First-principles data

Formula & Symmetry & Theory & Formation enthalpy [eV/atom] & experiment \\
\hline
zinc tungstate & P2/c, no. 13 & r²SCANh & -2.13 & formation enthalpy = -293 kcal/mol (298 K) \\